Calculated properties

r2SCAN gives the ZnNi2Fe5Sb16 (1 0 -2) surface (space group #10) an E_surf of 0.86 J m-2.
r2SCAN gives the (001) surface of KBi2CuS4 (space group Cmc21) an E_surf of 0.32 J m-2.
r2SCAN+rVV10 predicts that the (110) surface of LaSnBi (space group P4/nmm) (remark: perhaps lowered by a distortion) has an E_surf of 0.62 J m-2.
r2SCAN predicts that the (110) surface of Cr2MnFeAl2 (space group P4mm) has an E_surf of 1.84 J m-2.
r2SCAN predicts that the Mg12Nd (1 1 2) surface (space group #139) has an E_surf of 0.84 J m-2.
PBEsol predicts that the Y4Se3S2 (0 0 1) surface (space group #12) has an E_surf of 0.56 J m-2.
r2SCAN gives the Ir7Fe5 (0 6 1) surface (space group #65) an E_surf of 2.36 J m-2.
r2SCAN+rVV10 gives the InKSe2 (1 1 0) surface (space group #122) an E_surf of 0.45 J m-2.
r2SCAN+rVV10 gives the MgCa5O6 (1 0 -1) surface (space group #12) an E_surf of 0.93 J m-2.
r2SCAN gives the TiGeSi (0 4 1) surface (space group #63) an E_surf of 1.20 J m-2.
r2SCAN+rVV10 gives the MnTl2Cl4 (1 1 -2) surface (space group #11) an E_surf of 0.20 J m-2.
r2SCAN predicts that the AlY2H2 (1 1 2) surface (space group #139) has an E_surf of 1.30 J m-2.